Simulation summary

With transition-state theory on ωB97M(2)//PBE0-D3(BJ), we obtain for the gas-phase reaction Mo(OtBu)6 → Mo(OH)(OtBu)5 + Me2C=CH2 (remark: not checked against measurements) a log10 of the high-pressure rate constant in s⁻¹ (200 °C) of -6.8, a log10 of the high-pressure rate constant in s⁻¹ (300 °C) of -3.2 and a log10 of the high-pressure rate constant in s⁻¹ (400 °C) of -0.8.
Calculations on N2H4 adsorbed on Mo(110) precovered with 8.9 Cl per nm² (1.12 nm² cell) with optB88-vdW//rev-vdW-DF2 (remark: the same calculation in rev-vdW-DF2 missed its lab check on clean surfaces; the layer rearranges into a higher form than its reference, and a lower one may exist) yield an adsorption energy (negative if bound) of -0.49 eV and a change in adsorption energy from the clean surface (positive if weaker) of 1.22 eV.
Calculations on hexafluorobutadiene adsorbed on TiN(111), with a full layer of NH in the places of the next N (adsorbed without dissociation, 1.08/nm²) with r2SCAN+rVV10 (remark: an idealized termination) yield a deformation energy of the surface of 0.02 eV, a deformation energy of the adsorbate of 0.06 eV, an interaction energy of the deformed adsorbate and surface of -0.57 eV and a nonlocal dispersion term of the adsorption energy of -0.40 eV.
Calculations on a freestanding (001)-oriented antipolar Pbca ZrO<sub>2</sub> thin film with a thickness of 6 cation layers (planes indexed using lattice constants 10.1, 5.3, 5.1 Å, after adsorption of 2 H<sub>2</sub>O on each face of the 53 Å² cell) with LDA on r2SCAN+rVV10 geometries (remark: not checked against measurements; sensitive to the arrangement of H) yield a magnitude of the difference between its faces' vacuum levels of 0.00 eV.
Calculations on the etch step (*O)Si(CH3)3 + FNO(g) → (*O)SiF(CH3)2 + CH3(NO)(g) (FNO replacing CH3) on silylated alpha-cristobalite SiO<sub>2</sub> (101) surface, 2.4 O-SiMe3 and 2.4 OH per square nanometer (surface unit cell of 1.63 nm²) with rev-vdW-DF2//r2SCAN+rVV10 (remark: not checked against measurements) yield an adsorption energy before reaction (negative if bound) of -0.11 eV, a reaction energy (from the separated reactants to the separated products) of -1.74 eV and a reaction energy (from the separated reactants to the separated products, at the best site found) of -2.02 eV.
With optB88-vdW//rev-vdW-DF2, we obtain for CH3OH adsorbed on Ir(111) precovered with 1.9 (EtCp) per nm² (1.61 nm² cell) (remark: the same calculation in rev-vdW-DF2 missed its lab check on clean surfaces) an adsorption energy (negative if bound) of -0.66 eV.
With PBEsol, we obtain for a Sb<sub>W</sub> center in bcc W (remark: this method missed its lab check) an isotropic principal value of the elastic dipole (positive if it expands the crystal) of 6.8 eV.
Calculations on a C<sub>Si</sub> center in CoSi [P2<sub>1</sub>3, #198] with RPBE (remark: not checked against measurements) yield a formation energy relative to that of C's most stable site (extreme Co-rich limit, where a native defect costs no energy) of 0.00 eV, a formation energy relative to that of C's most stable site (extreme Si-rich limit, where a native defect costs no energy) of 0.64 eV and a formation energy relative to that of C's most stable site (chemical potentials midway between their two extremes) of 0.00 eV.